an O vacancy with added H and F near the interface of monoclinic HfO2(001) on amorphous SiO2, 0.2 Å into the monoclinic HfO2 from interface 1 by HISS (remark: one site in one model; not checked against measurements) => H + F binding energy vs. free atoms, positive when bound, at fixed charge state +1 7.61 eV, H + F binding energy vs. free atoms, positive when bound, at fixed charge state 0 8.85 eV, H + F binding energy vs. free atoms, positive when bound, at fixed charge state -2 8.99 eV, binding energy (positive if bound) relative to a free H atom and a free F atom (Fermi level at the CBM of monoclinic HfO2) 8.99 eV